Relaxed structures from a DFT study of Ni on Ga's site at the Ga core of the 90° Shockley partial in GaP (F-43m)

They can include metastable forms and reference structures, such as a clean host or a free molecule. Learned potentials proposed many of the starting structures, and made any amorphous part.

The defect in the dipole's cell (Ga287NiP288, charge +3, net moment 2 μB), relaxed in r2SCAN:
576
Lattice="18.8726 -18.9398 0.0166 21.1277 18.9398 -0.0294 0 0 15.4207" pbc="T T T"
P 15.077 -13.017 0.01
Ga 17.307 -12.222 0.01
P 10.559 -9.874 0.019
P 17.277 -9.856 0.01
P 23.929 -9.843 0.006
Ga 12.797 -9.059 0.007
Ga 19.506 -9.07 0.008
Ga 26.142 -9.068 0.005
P 19.54 -6.706 0.009
P 26.161 -6.716 0.009
Ga 28.376 -5.955 0.025
Ga 8.29 -5.889 0.008
Ga 15.088 -5.905 0.009
Ga 21.769 -5.916 0.007
P 21.886 -3.551 0.004
P 28.438 -3.59 0.018
P 15.191 -3.536 0.012
Ga 17.468 -2.762 0.01
Ga 24.118 -2.756 -0.003
P 17.747 -0.406 0.025
Ga 20.011 0.403 0
Ga 7.823 0.472 0.036
P 34.089 2.71 0.001
P 20.313 2.754 0.002
P 13.732 2.89 -0.006
Ga 15.972 3.586 -0.004
Ga 22.564 3.558 -0.004
Ga 36.314 3.561 -0.016
P 16.048 5.932 0.008
P 22.677 5.918 -0.001
P 29.43 5.853 0.032
Ga 11.685 6.746 -0.011
Ga 18.266 6.71 0
Ga 24.921 6.697 0.002
Ga 31.678 6.671 -0.002
P 11.676 9.073 -0.004
P 18.291 9.065 0.004
P 24.96 9.067 -0.003
Ga 13.887 9.828 0.031
Ga 20.504 9.859 -0.006
Ga 27.198 9.854 0.007
P 20.468 12.222 -0.012
P 27.184 12.234 -0.012
Ga 16.056 12.95 -0.006
Ga 22.683 13.009 -0.018
Ga 18.133 16.15 -0.025
Ga 13.255 0.606 0.129
Ga 29.414 3.464 0.087
P 13.857 12.17 0.071
Ga 30.662 -2.891 0.225
P 31.267 -0.599 0.748
Ni 11.071 0.567 1.532
P 33.336 -0.6 1.637
P 10.596 2.737 1.839
P 16.34 -16.172 1.929
Ga 18.554 -15.369 1.93
P 18.436 -13.013 1.933
P 25.059 -12.982 1.924
Ga 13.914 -12.261 1.938
Ga 20.648 -12.22 1.931
P 13.909 -9.872 1.936
P 20.615 -9.863 1.932
P 27.227 -9.859 1.931
Ga 9.437 -9.059 1.948
Ga 16.152 -9.073 1.939
Ga 22.828 -9.068 1.933
Ga 29.443 -9.125 1.936
P 29.433 -6.796 1.94
P 9.446 -6.659 1.935
P 16.188 -6.697 1.944
P 22.856 -6.712 1.932
Ga 18.437 -5.917 1.937
Ga 25.072 -5.935 1.931
Ga 11.693 -5.836 1.902
P 4.827 -3.557 1.934
P 18.552 -3.551 1.942
P 25.161 -3.575 1.924
P 11.727 -3.433 1.851
Ga 33.755 -2.922 1.932
Ga 7.063 -2.769 1.949
Ga 20.804 -2.754 1.928
Ga 27.376 -2.822 1.938
Ga 14.052 -2.729 1.916
P 27.698 -0.464 1.867
P 6.718 -0.398 1.915
P 21.106 -0.4 1.909
Ga 4.407 0.416 1.908
Ga 16.669 0.411 1.941
Ga 23.383 0.403 1.859
Ga 37.776 0.41 1.881
P 4.099 2.768 1.913
P 16.993 2.757 1.93
P 23.683 2.753 1.911
Ga 32.842 3.425 1.929
Ga 25.969 3.514 1.918
Ga 6.263 3.619 1.881
Ga 19.231 3.551 1.926
Ga 12.697 3.694 1.929
P 32.796 5.828 1.917
P 19.344 5.91 1.928
P 26.048 5.887 1.923
P 12.759 6.012 1.933
Ga 8.384 6.747 1.899
Ga 14.981 6.725 1.94
Ga 21.571 6.707 1.925
P 28.332 9.049 1.935
P 21.609 9.071 1.923
Ga 17.193 9.848 1.933
Ga 23.837 9.857 1.922
P 17.155 12.2 1.931
P 23.811 12.225 1.913
Ga 19.354 13.001 1.917
Ga 26.04 13.013 1.915
P 19.247 15.362 1.902
Ga 21.44 16.165 1.895
P 21.146 18.53 1.882
Ga 31.631 -6.049 2.042
P 14.361 -0.369 1.972
Ga 28.306 6.657 1.962
P 14.987 9.064 1.953
P 30.491 2.649 2.065
P 31.589 -3.713 2.175
Ga 29.854 0.362 2.374
P 10.933 -0.27 3.63
P 36.617 -0.415 3.749
Ga 26.586 0.38 3.745
Ga 34.311 0.385 3.709
Ga 9.582 3.624 3.743
P 12.809 -6.647 3.845
Ga 24.109 -2.769 3.847
Ga 10.656 -2.649 3.818
P 3.345 -0.415 3.831
P 24.372 -0.412 3.819
Ga 1.096 0.405 3.826
Ga 20.014 0.403 3.847
P 34.061 2.733 3.833
P 13.718 2.806 3.843
P 20.32 2.754 3.847
P 7.351 2.901 3.845
Ga 22.573 3.549 3.84
Ga 36.309 3.549 3.82
P 22.683 5.914 3.847
P 9.48 5.966 3.819
Ga 24.928 6.697 3.848
P 24.969 9.072 3.846
P 20.464 12.215 3.844
P 27.207 12.258 3.842
Ga 22.677 13.002 3.839
P 22.567 15.366 3.825
Ga 18.134 16.169 3.821
P 19.668 -16.177 3.857
Ga 21.863 -15.368 3.857
P 15.074 -13.028 3.86
P 21.753 -13.017 3.859
Ga 17.305 -12.23 3.859
Ga 23.95 -12.219 3.856
P 10.558 -9.883 3.871
P 17.278 -9.865 3.86
P 23.913 -9.873 3.859
Ga 19.507 -9.076 3.859
Ga 26.118 -9.103 3.855
Ga 12.791 -9.045 3.858
P 26.117 -6.767 3.859
P 19.543 -6.713 3.859
Ga 28.337 -6.083 3.866
Ga 15.072 -5.879 3.867
Ga 21.769 -5.919 3.857
Ga 8.322 -5.844 3.867
P 28.327 -3.765 3.853
P 21.881 -3.558 3.852
P 34.849 -3.618 3.875
P 15.15 -3.499 3.873
P 8.327 -3.428 3.859
Ga 3.648 -2.783 3.853
Ga 17.444 -2.746 3.862
P 17.719 -0.389 3.883
Ga 13.315 0.471 3.901
Ga 7.348 0.61 3.87
P 27.066 2.708 3.87
Ga 15.949 3.561 3.865
P 29.424 5.847 3.917
P 16.04 5.916 3.867
Ga 18.259 6.699 3.857
Ga 31.678 6.659 3.854
Ga 11.674 6.763 3.858
P 11.666 9.091 3.863
P 18.287 9.055 3.857
Ga 13.891 9.812 3.888
Ga 20.499 9.853 3.852
Ga 27.209 9.868 3.856
P 13.873 12.145 3.927
Ga 16.055 12.965 3.864
Ga 29.398 3.458 3.984
Ga 30.443 -2.919 4.104
P 29.871 -0.613 4.647
P 27.792 -0.606 5.512
P 33.431 -0.466 5.686
Ga 37.744 0.401 5.69
Ga 10.468 0.636 5.657
Ga 8.381 6.746 5.748
P 21.143 18.537 5.715
P 16.317 -16.179 5.779
Ga 18.539 -15.378 5.782
P 18.426 -13.019 5.789
P 25.055 -12.975 5.792
Ga 13.95 -12.224 5.789
Ga 20.641 -12.227 5.788
P 20.608 -9.869 5.789
P 27.227 -9.855 5.78
P 13.927 -9.849 5.781
Ga 9.437 -9.064 5.799
Ga 16.166 -9.063 5.785
Ga 22.82 -9.076 5.785
Ga 29.439 -9.103 5.808
P 29.433 -6.771 5.813
P 9.444 -6.665 5.795
P 16.2 -6.694 5.78
P 22.844 -6.722 5.787
Ga 25.059 -5.958 5.786
Ga 18.445 -5.914 5.784
Ga 11.695 -5.847 5.785
P 4.813 -3.567 5.778
P 18.56 -3.55 5.777
P 25.127 -3.607 5.784
P 11.735 -3.44 5.783
Ga 27.338 -2.913 5.763
Ga 7.041 -2.778 5.766
Ga 20.81 -2.755 5.778
Ga 33.739 -2.83 5.787
Ga 14.051 -2.679 5.821
P 6.629 -0.407 5.803
P 21.1 -0.4 5.771
Ga 4.36 0.416 5.766
Ga 16.616 0.415 5.821
Ga 23.348 0.412 5.759
P 4.093 2.772 5.768
P 17.009 2.759 5.788
P 23.663 2.761 5.776
P 10.562 2.925 5.763
Ga 19.245 3.549 5.777
Ga 25.934 3.54 5.771
Ga 32.927 3.534 5.801
Ga 6.256 3.628 5.799
Ga 12.786 3.663 5.795
P 19.352 5.911 5.782
P 26.036 5.905 5.783
P 32.846 5.9 5.779
P 12.765 5.99 5.782
Ga 14.985 6.727 5.799
Ga 21.578 6.703 5.776
Ga 28.292 6.679 5.818
P 14.989 9.065 5.814
P 21.612 9.067 5.777
P 28.326 9.062 5.791
Ga 17.198 9.842 5.785
Ga 23.839 9.85 5.774
P 17.163 12.19 5.782
P 23.807 12.218 5.766
Ga 19.356 13.009 5.77
Ga 26.034 13.002 5.766
P 19.246 15.372 5.753
Ga 21.441 16.172 5.751
Ga 31.641 -6.037 5.867
P 31.609 -3.697 5.949
P 14.284 -0.311 5.911
P 30.688 2.698 5.924
Ga 31.288 0.405 6.226
P 9.779 -0.43 7.568
P 24.516 -0.408 7.628
Ga 26.831 0.385 7.581
Ga 34.548 0.37 7.567
P 19.662 -16.177 7.709
Ga 21.857 -15.37 7.714
P 15.079 -13.017 7.72
P 21.758 -13.013 7.714
Ga 17.309 -12.222 7.72
Ga 23.949 -12.187 7.713
P 10.559 -9.876 7.729
P 17.278 -9.856 7.717
P 23.927 -9.84 7.713
Ga 12.799 -9.066 7.712
Ga 19.507 -9.069 7.717
Ga 26.139 -9.062 7.706
P 12.835 -6.681 7.693
P 19.54 -6.704 7.716
P 26.159 -6.711 7.714
Ga 28.376 -5.953 7.733
Ga 8.265 -5.921 7.723
Ga 15.093 -5.904 7.709
Ga 21.769 -5.913 7.714
P 28.438 -3.588 7.727
P 34.843 -3.64 7.702
P 8.187 -3.549 7.719
P 15.206 -3.536 7.7
P 21.884 -3.548 7.709
Ga 3.669 -2.772 7.715
Ga 10.426 -2.754 7.656
Ga 17.48 -2.755 7.709
Ga 24.116 -2.755 7.704
P 3.367 -0.405 7.723
P 17.776 -0.402 7.7
P 36.762 -0.42 7.653
Ga 1.088 0.404 7.691
Ga 20.026 0.405 7.69
P 27.102 2.728 7.674
P 34.09 2.71 7.711
P 7.357 2.81 7.702
P 20.322 2.757 7.708
P 13.832 2.904 7.73
Ga 16.026 3.627 7.723
Ga 22.568 3.557 7.704
Ga 36.317 3.56 7.695
Ga 9.5 3.702 7.698
P 22.678 5.917 7.709
P 29.429 5.852 7.742
P 9.47 6.019 7.685
P 16.081 5.964 7.724
Ga 18.29 6.732 7.713
Ga 24.92 6.692 7.712
Ga 31.677 6.669 7.708
Ga 11.685 6.755 7.709
P 11.675 9.081 7.709
P 18.303 9.082 7.715
P 24.954 9.06 7.708
Ga 13.888 9.834 7.743
Ga 27.191 9.841 7.718
Ga 20.513 9.869 7.705
P 20.473 12.231 7.699
P 27.166 12.215 7.701
Ga 16.059 12.954 7.705
Ga 22.687 13.014 7.695
P 22.581 15.379 7.681
Ga 18.137 16.152 7.686
Ga 7.607 0.46 7.753
Ga 29.412 3.463 7.796
P 13.859 12.175 7.782
Ga 30.662 -2.89 7.935
Ga 13.381 0.612 7.949
P 31.267 -0.598 8.458
Ga 11.179 0.641 9.076
P 33.336 -0.598 9.347
P 11.775 -3.455 9.533
P 16.342 -16.171 9.641
Ga 18.557 -15.369 9.644
P 18.437 -13.012 9.644
P 25.05 -12.974 9.632
Ga 13.915 -12.262 9.648
Ga 20.65 -12.22 9.644
P 13.911 -9.874 9.644
P 20.616 -9.861 9.643
P 27.219 -9.834 9.636
Ga 16.154 -9.073 9.647
Ga 22.828 -9.066 9.644
Ga 29.442 -9.115 9.646
P 9.453 -6.658 9.645
P 16.191 -6.697 9.648
P 22.854 -6.71 9.642
Ga 11.711 -5.852 9.599
Ga 18.439 -5.915 9.645
Ga 25.071 -5.934 9.64
P 25.158 -3.573 9.634
P 18.557 -3.548 9.646
Ga 33.756 -2.919 9.642
Ga 20.808 -2.751 9.636
Ga 27.374 -2.821 9.647
Ga 14.12 -2.715 9.62
P 27.693 -0.462 9.576
P 21.11 -0.396 9.614
Ga 23.385 0.404 9.567
Ga 37.788 0.412 9.593
P 4.084 2.766 9.627
P 17.042 2.764 9.647
P 23.685 2.754 9.622
P 10.576 2.873 9.57
Ga 32.842 3.425 9.639
Ga 25.97 3.514 9.629
Ga 6.24 3.626 9.604
Ga 19.261 3.561 9.643
Ga 12.74 3.717 9.621
P 32.796 5.828 9.628
P 19.362 5.919 9.641
P 26.049 5.888 9.634
P 12.776 6.031 9.646
Ga 14.996 6.742 9.65
Ga 21.583 6.714 9.638
Ga 8.363 6.781 9.603
P 28.333 9.049 9.646
P 21.616 9.077 9.635
Ga 17.201 9.857 9.644
Ga 23.842 9.863 9.634
P 17.16 12.208 9.642
P 23.815 12.231 9.626
Ga 19.359 13.007 9.629
Ga 26.042 13.021 9.63
P 19.252 15.367 9.614
Ga 21.446 16.17 9.609
P 21.163 18.536 9.599
Ga 9.439 -9.058 9.66
P 29.433 -6.788 9.65
P 4.83 -3.547 9.651
Ga 7.058 -2.732 9.674
P 14.597 -0.388 9.687
Ga 4.438 0.416 9.667
Ga 16.809 0.407 9.666
Ga 28.307 6.657 9.674
P 14.995 9.078 9.665
Ga 31.632 -6.044 9.753
P 6.731 -0.361 9.752
P 30.489 2.649 9.775
P 31.59 -3.709 9.885
Ga 29.851 0.362 10.083
P 11.258 -0.365 11.246
Ga 34.312 0.386 11.418
Ga 10.72 -2.687 11.495
P 24.368 -0.41 11.534
P 36.618 -0.413 11.457
Ga 26.583 0.38 11.457
P 34.061 2.734 11.544
P 13.742 2.784 11.532
P 7.323 2.899 11.544
Ga 36.31 3.551 11.531
Ga 9.498 3.718 11.484
P 9.472 6.036 11.518
P 22.573 15.371 11.539
Ga 18.135 16.171 11.532
P 19.671 -16.175 11.573
Ga 21.867 -15.369 11.577
P 15.074 -13.025 11.572
P 21.755 -13.017 11.573
Ga 17.306 -12.228 11.57
Ga 23.951 -12.217 11.572
P 10.56 -9.883 11.583
P 17.278 -9.862 11.571
P 23.912 -9.871 11.572
Ga 19.507 -9.074 11.57
Ga 26.116 -9.098 11.571
Ga 12.794 -9.047 11.568
P 26.116 -6.763 11.572
P 12.817 -6.651 11.553
P 19.541 -6.71 11.571
Ga 28.336 -6.079 11.577
Ga 15.081 -5.888 11.578
Ga 21.768 -5.917 11.569
Ga 8.335 -5.821 11.574
P 28.325 -3.763 11.563
P 21.879 -3.555 11.565
P 34.85 -3.615 11.585
P 15.176 -3.513 11.585
P 8.355 -3.399 11.567
Ga 3.654 -2.774 11.571
Ga 24.107 -2.768 11.559
Ga 17.466 -2.747 11.577
P 3.362 -0.407 11.578
P 17.793 -0.396 11.626
Ga 1.11 0.408 11.553
Ga 13.506 0.419 11.589
Ga 20.061 0.403 11.578
P 27.066 2.708 11.582
P 20.337 2.758 11.567
Ga 15.96 3.563 11.562
Ga 22.584 3.554 11.557
P 29.424 5.847 11.628
P 16.049 5.918 11.574
P 22.69 5.919 11.561
Ga 18.265 6.702 11.566
Ga 24.933 6.703 11.56
Ga 31.678 6.659 11.565
Ga 11.679 6.783 11.563
P 11.67 9.107 11.572
P 18.291 9.058 11.567
P 24.975 9.079 11.558
Ga 13.895 9.821 11.599
Ga 20.503 9.857 11.563
Ga 27.216 9.878 11.566
P 13.875 12.153 11.638
P 20.467 12.219 11.556
P 27.22 12.27 11.552
Ga 16.058 12.969 11.575
Ga 22.681 13.007 11.552
Ga 7.686 0.601 11.703
Ga 29.398 3.459 11.695
Ga 30.442 -2.917 11.814
P 29.869 -0.612 12.357
Ga 10.141 0.639 12.99
P 27.791 -0.606 13.223
P 33.429 -0.465 13.394
Ga 37.737 0.402 13.399
P 10.512 2.901 13.406
Ga 12.726 3.634 13.443
P 21.132 18.535 13.424
P 16.316 -16.177 13.491
Ga 18.539 -15.376 13.495
P 18.426 -13.017 13.5
P 25.059 -12.976 13.507
Ga 13.949 -12.221 13.501
Ga 20.642 -12.226 13.5
P 20.608 -9.867 13.501
P 13.925 -9.845 13.496
P 27.228 -9.849 13.498
Ga 9.439 -9.058 13.509
Ga 16.166 -9.063 13.499
Ga 22.82 -9.076 13.499
Ga 29.44 -9.1 13.52
P 29.433 -6.768 13.525
P 9.453 -6.657 13.502
P 16.199 -6.694 13.499
P 22.843 -6.722 13.499
Ga 25.059 -5.959 13.501
Ga 18.445 -5.916 13.5
Ga 11.704 -5.848 13.495
P 4.835 -3.554 13.487
P 18.562 -3.552 13.501
P 25.126 -3.608 13.496
P 11.758 -3.449 13.49
Ga 27.337 -2.913 13.475
Ga 20.812 -2.756 13.497
Ga 33.738 -2.829 13.497
Ga 7.064 -2.736 13.481
Ga 14.068 -2.709 13.526
P 21.112 -0.401 13.509
Ga 4.41 0.42 13.509
Ga 16.659 0.413 13.543
Ga 23.356 0.412 13.483
P 4.104 2.772 13.487
P 17.005 2.757 13.496
P 23.667 2.762 13.493
Ga 19.244 3.55 13.49
Ga 25.938 3.542 13.485
Ga 32.926 3.534 13.512
Ga 6.271 3.625 13.504
P 19.351 5.911 13.494
P 26.039 5.908 13.495
P 32.846 5.901 13.489
P 12.754 5.971 13.477
Ga 14.972 6.714 13.5
Ga 21.579 6.705 13.488
Ga 28.294 6.683 13.53
Ga 8.382 6.754 13.471
P 14.984 9.056 13.523
P 21.614 9.069 13.488
P 28.329 9.067 13.501
Ga 17.194 9.836 13.494
Ga 23.842 9.855 13.485
P 17.161 12.186 13.492
P 23.816 12.225 13.477
Ga 19.354 13.006 13.481
Ga 26.045 13.015 13.475
P 19.244 15.369 13.464
Ga 21.438 16.17 13.462
Ga 31.641 -6.035 13.578
P 6.676 -0.38 13.573
P 14.329 -0.344 13.63
P 30.688 2.698 13.634
P 31.608 -3.696 13.659
Ga 31.287 0.405 13.936
P 10.144 -0.275 15.177
P 24.524 -0.409 15.346
Ga 26.837 0.385 15.294
Ga 34.544 0.37 15.277
P 19.665 -16.175 15.421
Ga 21.864 -15.368 15.422
P 21.76 -13.012 15.426
Ga 23.954 -12.19 15.425
P 12.828 -6.671 15.416
P 34.841 -3.643 15.412
P 8.233 -3.502 15.418
Ga 3.668 -2.778 15.417
Ga 10.475 -2.66 15.352
P 3.336 -0.414 15.417
P 36.755 -0.422 15.361
Ga 1.069 0.404 15.398
P 27.104 2.728 15.387
P 7.382 2.802 15.41
Ga 9.535 3.661 15.401
P 9.482 5.99 15.395
P 22.579 15.373 15.389
